Computed values

formula; functional; remark; transition-state C–C bond length for the bond being broken [Å]; magnitude of the imaginary frequency at the transition state in the rigid-slab approximation [cm⁻¹]; total net Bader charge of the adsorbed species in the TS geometry [e]; zero-point energy correction to the forward activation energy [eV]
CH3CH(a) → CH3(a) + CH(a) at the Al-terminated RuAl(100) surface; rev-vdW-DF2; -; 2.17; 425; -1.64; -0.09
the reaction CHC(O)O* → CO2* + CH* on Rh(111); rev-vdW-DF2; -; 1.77; 436; -0.73; -0.07
CCHCH2CCCHCHC* → CHCHCCCH2CHC* + C* on Ir(111); rev-vdW-DF2; -; 2.13; 213; -1.02; -0.09
the reaction CH2C* → CH2* + C* on Si-terminated NiSi2(111); rev-vdW-DF2; "the surface itself rearranges; a much lower path may exist"; 2.22; 337; -2.19; -0.08
the reaction CH2CH* → CH2* + CH* on Mo(111); rev-vdW-DF2; -; 2.02; 409; -1.46; -0.12
CH2C(O)CHC(CH2)O* dissociation into CH2C(O)CHCO* and CH2* on Ni(111); rev-vdW-DF2; -; 2.04; 384; -1.26; -0.12
the reaction CH2C(O)CHC(C)O* → CH2C(CH)O* + CCO* on Ru(10-11); rev-vdW-DF2; -; 2.11; 491; -1.41; -0.10
reaction (Cp)* → CHCHCHCHCH* on Si-terminated C49-TiSi2(021) (axes a < c < b); rev-vdW-DF2; -; 2.21; 283; -2.12; -0.13